Computed values

A Zn atom (bonded to 4 O; 2.34 Å from the defect) at interstitial H (charge +1; as a hydroxyl; nearest metals Zn at 2.3 Å, In at 2.5 Å, Zn at 2.6 Å, Ga at 2.6 Å and Zn at 2.8 Å) in a-InGaZnO<sub>4</sub> was studied in r²SCAN (remark: such values missed their lab check; a learned potential made the glass), where its ⁶⁷Zn quadrupolar coupling constant C_Q equals 30.6 MHz and its EFG asymmetry parameter η equals 0.83.